Computed values

| compound | symmetry | functional | result |
|---|---|---|---|
| ScGaN2 | No. 187 | PET-OMat-S (machine-learned potential) | formation energy -1.0 eV/atom |
| Na4PtPdF12 | No. 166 | PET-MAD-S 1.6 (machine-learned potential) | lowest optical phonon at the zone centre (negative if imaginary) -116.9 cm⁻¹ |
| AlB5N6 | No. 187 | HSE06 | calculated band gap 4.6 eV |
| In2AsSb | No. 115 | PET-OMat-S (machine-learned potential) | volume 33 Å³/atom |